{"compound": "ordered MgHf0.5Ti0.5N2", "space_group": "P1, no. 1", "method": "HSE", "remark": "doubtful: the cells may differ in a second way, such as a distortion that only some of them made, so their differences needn't come from the stated change", "mean distance to the nearest neighbour [Å]": 2.093}
{"compound": "Mn2Rh3Ge", "space_group": "P63/mmc", "system": "on the lattice of Mn2Co3Ge", "method": "DFT-LDA", "density of states within about 0.4 eV of the Fermi level [states/eV per atom]": 1.061, "spin polarisation near the Fermi level [%]": 2.03, "largest spin moment on one atom [μB]": 3.183}
{"compound": "tantalum dioxide (TaO2)", "space_group": "I41/a, no. 88", "method": "r²SCAN", "electron effective mass [electron masses]": 1.45}
{"compound": "Pb3Ge3Si2", "space_group": "R3m, no. 160", "system": "in the unit cell of Sn3Ge3Si2", "method": "GGA-PBEsol", "density of states within about 0.2 eV of the Fermi level [states/eV per atom]": 0.265}